[DFT-HSE06] rock-salt magnesia, N_O-N_O pair, charge -1, spin 1/2, about D2h symmetry, nucleus: Mg with 1 N at 2.09 Å and 5 O at 2.12 to 2.14 Å, 2.09 Å from the atom with the most spin, mean of 4 alike (remark: the isotropic part lacks core polarization): ²⁵Mg isotropic hyperfine coupling constant = 2.17 MHz, anisotropic ²⁵Mg hyperfine coupling constant b (A∥ = a + 2b) = -0.11 MHz